Cd1 S6 Zn5 (R3m) / optB86b-vdW / formation energy: -0.9 eV per atom
Cs3 Hg2 Rb3 Te3 Zn1 (Imm2) / AK13 / electron effective mass: 0.74 electron masses
As1 Li2 Ni4 P3 (Amm2) / LDA (remark: doubtful: it includes the strain energy of another functional's geometry) / formation energy: -0.6 eV per atom
Mg5 S1 Se4 (I4/mmm), +1.5% equibiaxial strain in (001) / CAM-B3LYP (remark: doubtful: the k-mesh, or the interpolation on it, may be too coarse) / calculated smallest direct gap: 6.165 eV
Al3 Cu1 P2 Se2 (P-4m2), under biaxial strain of +2% in the (001) plane, other dimensions fixed / PBEsol (remark: doubtful) / static dielectric constant: 11
Nb2 Pd1 Si2 (Immm), under uniaxial strain of +1.5% in the [100] direction, other dimensions fixed / PBEsol / lowest optical phonon at the zone centre (negative if imaginary): 112.0 cm⁻¹
LiIn3Mn4Sn4 (I4mm) / HSE06 / density of states within about 0.4 eV of the Fermi level: 0.267 states/eV per atom / spin polarisation near the Fermi level: 0.75 % / largest spin moment on one atom: 4.443 μB
B1 Ga4 P5 (I-4m2) / r2SCAN / electron effective mass: 0.36 electron masses
Al3 Hf2 Mn1 Ti1 (P6mm) / r2SCAN+SOC (remark: doubtful) / density of states within about 0.4 eV of the Fermi level: 0.542 states/eV per atom / largest spin moment on one atom: 3.402 μB / largest orbital moment on one atom, in size: 0.033 μB / energy of mixing from Hf2Ti2Al3 and Hf2Mn2Al3 in the P6/mmm structure: -11.93 meV/atom
La2 Mg1 N1 Pt1 (P4/mmm) / PBEsol / lowest optical phonon at the zone centre (negative if imaginary): 27.02 cm⁻¹
S2 Se1 Te1 Zn4 (I-4), +2% equibiaxial strain in (100) / PET-MAD-S 1.6 (machine-learned potential) / volume: 23 Å³ per atom
Pt2 Sc1 Sn1 (P63/mmc) / r2SCAN+D3(BJ)-ATM / formation energy: -1.0 eV per atom